Q: What does SevenNet-l3i5 (machine-learned potential) give for ScAsS3Se (P1)?
A: The G_VRH is 11.69 GPa, the Hill-averaged Young's modulus is 29.73 GPa, the ν (Hill average) is 0.272, the longitudinal acoustic velocity (polycrystalline average) is 3.402 km/s, the transverse sound velocity vt of the polycrystalline aggregate is 1.904 km/s and the Debye characteristic temperature from elastic data is 214.8 K.

Task: estimate the r2SCAN result for monoclinic KAgCdSe2 (P2/c).
Answer: harmonic mean of the directional hole effective masses 0.878 m₀